Calculated properties

transition-state theory on optB88-vdW//r²SCAN+rVV10 (no better than guessing on published processes) run on clean Cu(111) vs. amorphous SiO2 with 4.1 OH/nm², initial uptake of Hf(NO3)4 after the inhibitor butanethiol (100 Pa; a full layer wherever it stays), precursor partial pressure 10 Pa (remark: r2SCAN+rVV10 missed its lab check on sticking probabilities; first steps on ideal surfaces, not a film's selectivity; one patch of a glass that a learned potential made; the slab has a lower form; this approach missed its lab check on selectivity; uptake on Cu(111) may be too high) finished: log10 of the uptake rate on Cu(111) over that on SiO2 (250 °C) = -17.1
HSE06 on r²SCAN geometries run on non-crystalline In-Ga oxide of metal composition In:Ga = 1:5, O atom (bonded to 2 In and 1 Ga; to 2 In and 2 Ga without the defect; 3.13 Å from the defect) at an O vacancy (charge +2; the missing O was bonded to 4 Ga; nearest metals Ga at 2.2 Å, Ga at 2.2 Å, Ga at 2.5 Å, Ga at 2.7 Å and Ga at 3.5 Å) (remark: such values missed their lab check; a learned potential made the glass) finished: quadrupole coupling C_Q of ¹⁷O = 5.73 MHz
r²SCAN ΔSCF on r²SCAN+rVV10 geometries run on adsorbate-free CoSi2(111) cut to expose an intact Si-Co-Si sandwich layer, O atom (bonded to H, and to Si and Co of the surface) of intact adsorbed OH, surface concentration Γ = 0.91 nm⁻² (remark: its lab check passed, but had no case like this) finished: core-level O 1s binding energy (from the Fermi level, calibrated to one measured line) = 531.97 eV
B2GP-PLYP-D3(BJ)//ωB97X-D3(BJ) run on gaseous ZrCl(OH)3, name: chlorotrihydroxozirconium (remark: not checked against measurements; a structure keeps a stray imaginary mode) finished: adiabatic ionization energy = 10.48 eV
RPBE on r²SCAN geometries run on Mo-for-Zr substitution in amorphous ZrB2, average over sites (remark: not checked against measurements; a learned potential made the glass; the electronic state varies in some hops; sites were chosen for an easy hop of the host's atom) finished: barrier to hop into a neighbouring Zr vacancy = 2.17 eV, activation energy of the vacancy hop relative to Zr's own (barrier difference less binding) = 0.84 eV
transition-state theory on r²SCAN+rVV10 run on a-HfO2 (6.7 OH/nm²), reaction Hf(NMe2)4 → HfC8H24N4(H)* (in which the surface's O-H bond parts, with what it took from the surface in brackets; Hf(NMe2)4 = tetrakis(dimethylamido)hafnium) at a full inhibitor layer of butanethiol (bound by BuSH + OH* → C4H9S* + H2O; 3.3 per nm²), less one molecule per cell,, 1.19 nm² periodic slab, gas held at 10 Pa (remark: not checked against measurements; from a constrained structure, not a true saddle; one patch of a glass that a learned potential made; the product can fall back, so it assumes a further step that takes 1 s; with estimated vibrations) finished: log10 of the net rate per site in s⁻¹, ignoring competing reactions (150 °C) = 1.3, log10 of the net rate per site in s⁻¹, ignoring competing reactions (250 °C) = -2.9, log10 of the net rate per site in s⁻¹, ignoring competing reactions (350 °C) = -5.8
PBEsol ΔSCF on r²SCAN+rVV10 geometries run on (110) surface of molybdenum with a 2×1 superstructure of oxygen in threefold hollows at half-monolayer coverage, C atom (bonded to 3 H and Ga, and to Mo of the surface) of intact adsorbed GaMe3, surface concentration Γ = 0.89 nm⁻² (remark: its lab check passed, but had no case like this; at best metastable, as a reacted form is lower) finished: core-level C 1s binding energy (from the Fermi level, calibrated to one measured line) = 283.43 eV
LDA run on t-ZrO2 (space group P42/nmc) with uncompensated vacancies on 1.56% of the O sublattice, constrained to polar-phase (111) (ε_biaxial = -2%), own most stable orientation, Zr32O63 per cell (remark: the same calculation in r2SCAN+rVV10 missed its lab check) finished: mean static permittivity (at fixed strain) = 40.4, static permittivity normal to the film (at fixed strain, with its fourfold axis at about 55° to the film's normal) = 51.8, lowest principal static permittivity (at fixed strain) = 20.3, middle principal static permittivity (at fixed strain) = 37.0, highest principal static permittivity (at fixed strain) = 63.7